Calculated properties

Calculations on rhombohedral MoS<sub>2</sub> with HSE06@PBE yield a calculated band gap of 1.36 eV.
Calculations on SnSi<sub>2</sub> (Imm2, no. 44) (in the GeSi<sub>2</sub> lattice) with PBE (remark: doubtful: the gap is so narrow that the bands may be crossed or inverted) yield a calculated band gap of 0.04 eV.